DFT results

Compound & Space group & Functional & Result \\
\hline
TiHf₃ & P6₃/mmc & DFT-r2SCAN & density of states at the Fermi level with spin-orbit coupling 0.72 per eV per atom; binding energy per atom relative to free atoms (SOC included) 5.65 eV atom⁻¹ \\
Hg₂TeS & I4̄2d & r2SCAN+rVV10 & density of states at the Fermi level with spin-orbit coupling 0.001 per eV per atom \\
Bi₂In₅Mg₁₂ & C2/m & DFT-r2SCAN & density of states at the Fermi level with spin-orbit coupling 0.38 per eV per atom \\
Bi₂Sc₂Ca₂P & I4/mmm & r2SCAN+rVV10 & density of states at the Fermi level with spin-orbit coupling 0.61 per eV per atom \\
Ir₁₉Mg₁₀B₁₆ & I4̄3m & DFT-r2SCAN & density of states at the Fermi level with spin-orbit coupling 0.26 per eV per atom; binding energy per atom relative to free atoms (SOC included) 5.78 eV atom⁻¹ \\
Ga₂IrRhCa & P4/nmm & DFT-r2SCAN & density of states at the Fermi level with spin-orbit coupling 0.35 per eV per atom \\
BiInPt₂ & P6̄m2 & DFT-r2SCAN & density of states at the Fermi level with spin-orbit coupling 0.46 per eV per atom \\
GaAu₄La₂Ge₃ & P4̄m2 & DFT-r2SCAN & density of states at the Fermi level with spin-orbit coupling 0.37 per eV per atom \\
MgIrP & P21/c & DFT-r2SCAN & density of states at the Fermi level with spin-orbit coupling 0.12 per eV per atom; binding energy per atom relative to free atoms (SOC included) 4.50 eV atom⁻¹ \\
IrS₄ & P2₁/c & r2SCAN+rVV10 & density of states at the Fermi level with spin-orbit coupling 0.46 per eV per atom; binding energy per atom relative to free atoms (SOC included) 4.09 eV atom⁻¹ \\
AuCaSb & R3m & r2SCAN+rVV10 & density of states at the Fermi level with spin-orbit coupling 0.17 per eV per atom \\
Ir₆Cr₅Si & Immm & DFT-r2SCAN & density of states at the Fermi level with spin-orbit coupling 0.46 per eV per atom; binding energy per atom relative to free atoms (SOC included) 5.40 eV atom⁻¹ \\
A15 IrMo₃ & - & DFT-r2SCAN & density of states at the Fermi level with spin-orbit coupling 1.03 per eV per atom \\
Ga₂Pt₂LaSr & P3̄m1 & DFT-r2SCAN & density of states at the Fermi level with spin-orbit coupling 0.57 per eV per atom \\
Hf₄Mg₂CN & P3̄m1 & DFT-r2SCAN & density of states at the Fermi level with spin-orbit coupling 0.46 per eV per atom; binding energy per atom relative to free atoms (SOC included) 5.73 eV atom⁻¹ \\
Zn₃Hf & Cmcm & DFT-r2SCAN & density of states at the Fermi level with spin-orbit coupling 0.34 per eV per atom; binding energy per atom relative to free atoms (SOC included) 2.84 eV atom⁻¹ \\
IrY₆Se₃S₂ & C2/m & DFT-r2SCAN & density of states at the Fermi level with spin-orbit coupling 0.41 per eV per atom \\
Pd₉MnHf₂ & P4/mmm & DFT-r2SCAN & density of states at the Fermi level with spin-orbit coupling 0.31 per eV per atom \\
Y₃LaTe₄ & Cmmm & r2SCAN+rVV10 & density of states at the Fermi level with spin-orbit coupling 0.58 per eV per atom \\
SrCuAuGe2 & I-4m2 & DFT-r2SCAN & density of states at the Fermi level with spin-orbit coupling 0.30 per eV per atom \\
Zr₂HfScO & P4/mmm & DFT-r2SCAN & density of states at the Fermi level with spin-orbit coupling 0.96 per eV per atom; binding energy per atom relative to free atoms (SOC included) 6.02 eV atom⁻¹ \\
SnLi₅As₃ & C2/c & DFT-r2SCAN & density of states at the Fermi level with spin-orbit coupling 0.10 per eV per atom \\
PtRhAc₄Br₂ & P2/m & r2SCAN+rVV10 & density of states at the Fermi level with spin-orbit coupling 0.53 per eV per atom \\
GaAgPu & P6̄m2 & DFT-r2SCAN & density of states at the Fermi level with spin-orbit coupling 0.70 per eV per atom \\